When an unsupported (100) nanosheet of 7 cation layers taken from cubic rock-salt MgO (Fm-3m) (unterminated 3×3 slab cell, 79 Å², 1 Ba replacing Mg, dopants in the middle of the slab) is calculated with r²SCAN on r²SCAN+rVV10 geometries (remark: not checked against measurements), the solution energy (taking up rock-salt BaO and giving off rock-salt MgO) is 5.718 eV per Ba and the magnitude of the change on doping in the vacuum-level step is 0.00 eV.